Computed values

crystal  system  method  remark  total electron-impact ionization cross section at 8 eV [Å²]  total electron-impact ionization cross section at 10 eV [Å²]  total electron-impact ionization cross section at 12 eV [Å²]  total electron-impact ionization cross section at 15 eV [Å²]  total electron-impact ionization cross section at 20 eV [Å²]  total electron-impact ionization cross section at 30 eV [Å²]
gaseous LuI  name: lutetium monoiodide  binary-encounter-Bethe (BEB) theory on G0W0 levels//ωB97X-D3(BJ)  not checked against measurements  0.413  1.26  2.88  5.07  7.54  10.1
gaseous W(CO)5(py)  name: pentacarbonyl(pyridine)tungsten  binary-encounter-Bethe (BEB) theory on Hartree-Fock orbitals with an ωB97M-V threshold  not checked against measurements; its ionization threshold is unsure  0.290  1.63  3.01  5.14  9.76  18.8
gaseous Cr(CO)5(N2)  name: pentacarbonyl(dinitrogen)chromium  binary-encounter-Bethe (BEB) theory on G0W0 levels//ωB97X-D3(BJ)  not checked against measurements  0.0127  0.611  1.21  2.08  5.64  12.5
gaseous In(MeCp)Me  name: methyl(methylcyclopentadienyl)indium  binary-encounter-Bethe (BEB) theory on G0W0 levels//ωB97X-D3(BJ)  not checked against measurements  0.252  1.34  2.68  5.33  10.4  17.4
gaseous AlMe(AsH3)  name: (arsine)(methyl)aluminium  binary-encounter-Bethe (BEB) theory on G0W0 levels//ωB97X-D3(BJ)  not checked against measurements  0.284  1.16  2.17  4.18  7.47  11.2
gaseous nacnac  name: the neutral radical of the N,N'-dimethyl-2,4-pentanediiminato ligand  binary-encounter-Bethe (BEB) theory on G0W0 levels//ωB97X-D3(BJ)  not checked against measurements  0.000262  0.332  1.24  3.27  8.40  15.9
gaseous Hf(EtCp)(NMe2)2  name: bis(dimethylamido)(ethylcyclopentadienyl)hafnium  binary-encounter-Bethe (BEB) theory on G0W0 levels//ωB97X-D3(BJ)  not checked against measurements  0.911  2.67  4.74  9.16  18.2  30.7
gaseous W(CO)3(NH3)  name: amminetricarbonyltungsten  binary-encounter-Bethe (BEB) theory on G0W0 levels//ωB97X-D3(BJ)  not checked against measurements  0.503  1.89  3.10  5.00  8.99  14.7